crystal, space group, method, heat of formation [eV per atom], experimental value
monoclinic C8H24Cl2N2O, No. 15, r2SCAN+rVV10, -0.38, -
trigonal RbPrCr2O8, No. 164, r²SCAN, -2.35, -
cubic V3PtC, No. 221, r²SCAN, -0.54, -
tetragonal RbK2OsO4, No. 119, r²SCAN, -1.51, -
trigonal Ba2PdZn6, No. 164, r²SCAN, -0.22, -
tetragonal silver(I) selenate (Ag2SeO4), No. 121, r²SCAN, -0.51, Ag2SeO4 (Fddd): formation enthalpy = -420.5 kJ/mol (298 K)
Sn2Se3S, Pmn21, r2SCAN+rVV10, -0.46, -
Fr2RbCeCl6, Fm-3m, r2SCAN+U, -2.42, -